## lutetium and niobium co-doped tetragonal-phase HfO2 (P42/nmc), at 12.5% and 12.5% of cation sites, respectively, stress-free, Hf24Lu4Nb4O64 SQS supercell, one configuration
r²SCAN+rVV10 results
effective coordination number of Lu: 7.7
mean bond length of Lu: 2.278 Å
effective coordination number of Hf: 6.7
mean bond length of Hf: 2.139 Å
effective coordination number of Nb: 4.4
mean bond length of Nb: 1.918 Å